| compound | case | method | remark | IP [eV] |
|---|---|---|---|---|
| ordered MoS₁.₅Se₀.₅ | freestanding sheet, uniaxial Δa/a_0 = +1.5%, with a the shortest lattice vector | r²SCAN | doubtful | 5.7 |
| ZrTiS2Se2 | sheet | HSE06 | doubtful: the step to a band edge, which was taken from another method's bands, may not hold here | 5.9 |
| GeSb₂Te₄ | freestanding sheet, ΔL/L_0 = +1% along the in-plane direction orthogonal to a shortest lattice vector, other dimensions clamped | r²SCAN | doubtful | 4.7 |
| BiInSTe₂ | freestanding sheet | PBE0@PBE | doubtful | 5.7 |
| HfSSe | freestanding sheet | LDA | - | 6.0 |
| ordered Sb₂Se₁.₅Te₁.₂₅S₀.₂₅ | freestanding sheet | LDA | doubtful | 4.7 |
| InB₂N₃ | freestanding sheet, uniaxial strain of +0.75% in the sheet plane, transverse to the shortest primitive vector | LAK | - | 5.3 |
| Bi₃SbTe₆ | freestanding sheet, biaxial in-plane strain ε = +1.6% | r²SCAN | - | 5.5 |
| GeBi₂Te₄ | freestanding sheet | r²SCAN | doubtful | 5.3 |
| GaSbSe₂Te | freestanding sheet | PBEsol | doubtful | 5.3 |
| Zr₃Cl₄F₂ | freestanding sheet | AM05 | - | 4.0 |
| ordered MoSe₁.₅Te₀.₅ | freestanding sheet | LDA | doubtful | 5.7 |
| HfS₂ | freestanding sheet, biaxial in-plane strain ε = +3% | HSE06@PBE | - | 7.2 |
| ScAsSe₂Te | freestanding sheet, at the lattice parameters of ScSbSe₂Te | PBE | doubtful | 5.0 |
| MoSeTe | sheet, +1.2% biaxial strain in its plane | HSE06@PBE | - | 5.2 |
| GeSe | freestanding sheet, uniaxial Δa/a_0 = +1.5%, with a the shortest lattice vector | PBEsol | - | 4.4 |
| NaBiCl4 | sheet | r²SCAN | - | 7.8 |
| VSeTe | freestanding sheet, uniaxial Δa/a_0 = +3%, with a the shortest lattice vector | PBE | - | 5.3 |
| GaS | freestanding sheet | PBE | - | 6.2 |
| MoS₂ | freestanding sheet | RPBE | - | 5.8 |
| Ga6TeSe2S3 | sheet, +1.6% uniaxial strain along a shortest lattice vector, other dimensions held | PBEsol | doubtful | 6.1 |
| InSbSeTe2 | sheet | PBE+D3(BJ) | doubtful | 4.8 |
| WS₂ | freestanding sheet, uniaxial Δa/a_0 = +1.5%, with a the shortest lattice vector | rSCAN | - | 5.9 |
| GeSSe | sheet, +1.5% biaxial strain in its plane | LAK | doubtful | 6.7 |
| InCr3O4Cl4 | sheet | PBEsol | doubtful | 5.5 |
| MoO₃ | freestanding sheet, biaxial in-plane strain ε = +2.25% | PBE | - | 8.6 |
| AlIn₄GaSe₆ | freestanding sheet | HSE06@PBE | doubtful | 6.3 |
| Bi₂Te₂Se | freestanding sheet | HSE06 | - | 5.8 |
| SnSe | freestanding sheet | PBE+D3(BJ) | - | 4.4 |
| BiInSe₃ | freestanding sheet, biaxial in-plane strain ε = +3% | TPSS | doubtful | 6.0 |
| SnSeS | freestanding sheet, biaxial in-plane strain ε = +3% | PBEsol | - | 6.5 |
| PTeAsSe₂ | freestanding sheet, ΔL/L_0 = +6% along the in-plane direction orthogonal to a shortest lattice vector, other dimensions clamped | PW91 | doubtful: the k-points may have missed a band edge, or a crossing of bands | 4.5 |